First-principles data

amorphous InGaZnO4, Zn atom (bonded to 4 O; 3.78 Å from the defect) at interstitial H (charge -1; as H on metal; nearest metals Zn at 1.7 Å, Ga at 1.8 Å, Zn at 2.7 Å, Ga at 2.9 Å and Zn at 3.0 Å)
functional: LAK on r2SCAN geometries
remark: such values missed their lab check; a learned potential made the glass; usually not the lowest form at this charge
⁶⁷Zn quadrupole coupling C_Q (eQV_zz/h): -20.3 MHz